Calculated properties

We ran PBEsol on the point defect Ag_V (12-fold site) in V₅S₄ [I4/m] (site fraction 1/15) and found that its substitution energy is 3.06 eV.
When the point defect Ga_Sn (next to 11 Ag and 1 Sn) in Ag₈Sn₃ [C2/m] (site fraction 1/9) is calculated with vdW-DF (remark: doubtful: it includes the strain energy of another functional's geometry), the substitution energy is -0.13 eV.
When the point defect Nb_Zr (site 3 of 3) in HfZr₃C₂N₂ [Pmm2] (site fraction 1/12) is calculated with HSE06, the substitution energy is 1.02 eV.
We ran OFR2 on the point defect Zn_Na in NaBGeO₄ [I4̄] (site fraction 1/8) (remark: doubtful: it includes the strain energy of another functional's geometry) and found that its substitution energy is 3.60 eV.
When the point defect Pb_Cr in cubic Laves phase TaCr₂ (site fraction 1/16) is calculated with r2SCAN, the substitution energy is 2.14 eV.
When the point defect Ag_Ge in alpha-germanium monotelluride [R3m] (site fraction 1/16) is calculated with TM (remark: doubtful: it includes the strain energy of another functional's geometry), the substitution energy is 0.22 eV.
We ran vdW-DF-C09 on the point defect Cd_Mg in Mg₂LaZn₃ [P6/mmm] (site fraction 1/12) (remark: doubtful: it includes the strain energy of another functional's geometry) and found that its substitution energy is -0.20 eV.
We ran optB88-vdW on the point defect Ge_Sn (4-fold site) in SrMg₂Sn₂ [Cmme] (site fraction 1/12) (remark: doubtful: it includes the strain energy of another functional's geometry) and found that its substitution energy is -0.04 eV.
When Cu substituting for Au (14-fold site) in CaAu6Si2 [P4/mmm] (1 in 24) is calculated with PET-MAD-S 1.6 (machine-learned potential), the substitution energy is 0.26 eV.
We ran r2SCAN on the point defect Pb_In (next to 4 As) in In₂Al₅P₂As₅ [Cm] (site fraction 1/6) and found that its substitution energy is 1.67 eV.
When Co substituting for Mg in Mg6Si2N [Fm-3m] (1 in 48) is calculated with LDA (remark: doubtful: it includes the strain energy of another functional's geometry), the substitution energy is 1.26 eV.
When the point defect As_C in Y₂CS [P6₃/mmc] (site fraction 1/8) is calculated with r2SCAN, the substitution energy is -1.43 eV.
We ran PBEsol on Rh substituting for Ir in B2 IrAl [Pm-3m] (1 in 16) and found that its substitution energy is -0.36 eV.
When Ti substituting for Sc (12-fold site) in Sc3Rh [Pnma] (1 in 24) is calculated with HSE06, the substitution energy is 0.65 eV.
When a vanadium atom occupying a Cu lattice site in stannite copper cadmium tin selenide (site fraction 1/8) is calculated with r2SCAN, the substitution energy is 0.32 eV.
We ran HSE06 on the point defect Ti_Hf in HfTaN₂ [P3̄m1] (site fraction 1/9) and found that its substitution energy is -0.46 eV.